According to r2SCAN+rVV10 with HSE06 band edges, Br on the Se site (BrSe) in K4GeSe4 (P-43n) (Wyck. 24i, x/a = 0.1, y/b = 0.35, z/c = 0.61) has a photoluminescence linewidth at 300 K for recombination of a valence-band hole with the defect in charge state 0 of 0.51 eV. According to r2SCAN with HSE06 band edges, N on the O site (NO) in BaLa2PtO5 (P4/mbm) (Wyck. 8k, x/a = 0.36, y/b = 0.86, z/c = 0.25) has an emission bandwidth at 300 K for electron capture by a center of charge 0 of 0.55 eV. According to HSE, K on Ga's site in wurtzite GaN (P63mc) has an emission bandwidth at 300 K for electron capture by a center of charge -1 of 0.54 eV. At the DD-RSH-CAM level, Al on the Si site (AlSi) in alpha-silicon nitride (crystallographic site 6c, frac. coords. [0.09, 0.83, 0.29]) (remark: further charges may be stable) shows an emission bandwidth at 300 K for electron capture by a center of charge 0 of 0.73 eV. According to r2SCAN with HSE06 band edges, Cl on the O site (ClO) in LiCuO (I4/mmm) has a photoluminescence linewidth at 300 K for recombination of a valence-band hole with the defect in charge state 0 of 0.28 eV. According to r2SCAN with HSE06 band edges, interstitial O (O_i) in xenotime terbium phosphate has an emission bandwidth at 300 K for electron capture by a center of charge -1 of 1.01 eV. At the r2SCAN+rVV10 with HSE06 band edges level, Cr on the In site (CrIn) in InP (indium phosphide) shows an emission bandwidth at 300 K for electron capture by a center of charge +1 of 0.28 eV. According to r2SCAN with HSE06 band edges, a vacancy on the Se sublattice (VSe) in Ag2AlBSe4 (I-4) has a photoluminescence linewidth at 300 K for recombination of a valence-band hole with the defect in charge state -1 of 0.34 eV. At the r2SCAN with HSE06 band edges level, Co on the Zn site (CoZn) in CuZn2AlSe4 (I-42m) shows a photoluminescence linewidth at 300 K for recombination of a valence-band hole with the defect in charge state -1 of 0.24 eV. At the DD-RSH-CAM level, Ru on the Cd site (RuCd) in CdTe (cadmium telluride) shows a photoluminescence linewidth at 300 K for recombination of a valence-band hole with the defect in charge state -1 of 0.26 eV. At the r2SCAN with HSE06 band edges level, Co on the Zr site (CoZr) in monoclinic zirconia shows an emission bandwidth at 300 K for electron capture by a center of charge -1 of 0.61 eV. At the r2SCAN with HSE06 band edges level, Ti on the Y site (TiY) in orthorhombic Y2TiO5 (Pnma) (crystallographic site 4c, frac. coords. [0.14, 0.25, 0.56]) shows a photoluminescence linewidth at 300 K for recombination of a valence-band hole with the defect in charge state 0 of 0.67 eV.